SiGe$_{2}$N$_{4}$ (P2$_{1}$/m), (010) slab, d$_{slab}$ = 6.0 Å by DFT-PBEsol -> surface energy 2.3 J/m²
δ′-dititanium nitride (I4$_{1}$/amd), (110) slab, d$_{slab}$ = 5.8 Å by PET-MAD-S 1.6 (machine-learned potential) -> surface energy 3.1 J/m²
K$_{4}$BePAs (R3m), (11$\bar{2}$0) slab, d$_{slab}$ = 11.3 Å by PET-MAD-S 1.6 (machine-learned potential) -> surface energy 0.3 J/m²
Fe$_{3}$Co$_{2}$Ni (P4/mmm), (110) slab, d$_{slab}$ = 8.1 Å by DFT-PBEsol (remark: doubtful: it includes the strain energy of another functional's geometry) -> surface energy 2.6 J/m²
PbHCl (P6$_{3}$/mmc), (11$\bar{2}$0) slab, d$_{slab}$ = 5.9 Å by DFT-r2SCAN (remark: doubtful: it includes the strain energy of another functional's geometry) -> surface energy 0.2 J/m²
TiPdSi$_{2}$ (Pmn2$_{1}$), (100) slab, d$_{slab}$ = 3.9 Å by PET-MAD-S 1.6 (machine-learned potential) -> surface energy 1.4 J/m²
MnCoSn (P6$_{3}$/mmc), (11$\bar{2}$0) slab, d$_{slab}$ = 6.4 Å by DFT-PBEsol -> surface energy 1.6 J/m²
NaBiF4 (R-3m), (11-20) surface, 4.0 Å film by rSCAN (remark: doubtful: it includes the strain energy of another functional's geometry) -> surface energy 0.3 J/m²
B$_{3}$N$_{2}$As (C2/m), (100) slab, d$_{slab}$ = 16.2 Å by DFT (LDA) (remark: doubtful: it includes the strain energy of another functional's geometry) -> surface energy 0.4 J/m²
alpha-molybdenum disilicide, (001) slab, d$_{slab}$ = 7.9 Å by PET-OMat-S (machine-learned potential) -> surface energy 2.1 J/m²
ZrTi$_{5}$N$_{6}$ (C2/m), (100) slab, d$_{slab}$ = 19.5 Å by DFT-PBE -> surface energy 1.5 J/m²
TiRhCoAl (P4mm), (110) surface, 8.5 Å film by DFT-PBEsol -> surface energy 1.9 J/m²
eta-AuSn$_{4}$ (Ccce), (001) slab, d$_{slab}$ = 6.7 Å by PET-MAD-S 1.6 (machine-learned potential) -> surface energy 0.4 J/m²
α-cristobalite SiO2 (P41212), (001) surface, 8.8 Å film by DFT-PBE -> surface energy 1.9 J/m² [measured: SiO2 (phase not stated): mean surface energy 0.287 J/m²]
α-cristobalite-like CO2 (P41212), (001) surface, 5.6 Å film by PBE+D4 (remark: doubtful: it includes the strain energy of another functional's geometry) -> surface energy -0.5 J/m²
HfTiH$_{4}$ (R$\bar{3}$m), (11$\bar{2}$0) slab, d$_{slab}$ = 9.9 Å by DFT-PBE -> surface energy 1.6 J/m²
CoF2 (P42/mnm), (100) surface, 4.6 Å film by CHGNet 0.3.0 (machine-learned potential) -> surface energy 0.4 J/m²
L10 titanium aluminide, (110) slab, d$_{slab}$ = 16.0 Å by DFT-PBEsol (remark: doubtful: it includes the strain energy of another functional's geometry) -> surface energy 1.8 J/m²
cobalt (Fm$\bar{3}$m), (111) slab, d$_{slab}$ = 10.0 Å by EAM (force field) -> surface energy 2.3 J/m² [measured: Co (Fm-3m): mean surface energy 1.95 J/m² (solid at melting point)]
Mg$_{4}$Sb$_{2}$O (I4/mmm), (001) slab, d$_{slab}$ = 7.2 Å by vdW-DF (remark: doubtful: it includes the strain energy of another functional's geometry) -> surface energy 0.5 J/m²
Cu (Fm-3m), (111) surface, 8.2 Å film by DFT-PBE -> surface energy 1.3 J/m² [measured: Cu (Fm-3m): mean surface energy 1.75 J/m² (in ultra high vacuum or helium)]
NbWSi$_{4}$ (C2/m), (100) slab, d$_{slab}$ = 16.0 Å by DFT (LDA) (remark: doubtful: it includes the strain energy of another functional's geometry) -> surface energy 2.4 J/m²
SrCa$_{2}$F$_{6}$ (P$\bar{3}$m1), (10$\bar{1}$0) slab, d$_{slab}$ = 13.6 Å by PW91 (remark: doubtful: it includes the strain energy of another functional's geometry) -> surface energy 0.8 J/m²
AuCuIn$_{2}$ (P$\bar{3}$m1), (10$\bar{1}$0) slab, d$_{slab}$ = 3.6 Å by PET-OMat-S (machine-learned potential) -> surface energy 0.6 J/m²